Crystal; Case; Functional; Ground-state partial charge on zinc from Bader analysis [e]; Shift in the QTAIM atomic charge of Zn from its value in the defect-free crystal [e]
wurtzite zinc oxide; Cu substituting for Zn adjacent to an O-site vacancy (Cu_Zn–V_O), charge -1, atom: Zn with 3 O at 2.01 to 2.02 Å and 1 Cu at 2.52 Å, 1.7 Å from the defect; r²SCAN; 0.95; -0.32